Task: estimate the PBE0-D3(BJ) result for the gas-phase reaction CuCp(PEt3) → CuCp + PEt3.
Answer: Cu-P bond length to the leaving ligand in the reactant 2.114 Å, total bond order to the leaving ligand (Wiberg-Mayer analysis) 0.62, reciprocal of the compliance constant of the bond that breaks 189 N/m, Σq_Bader over the atoms of the leaving ligand, reactant state 0.22 e and electronic dissociation energy to frozen fragments 247 kJ mol⁻¹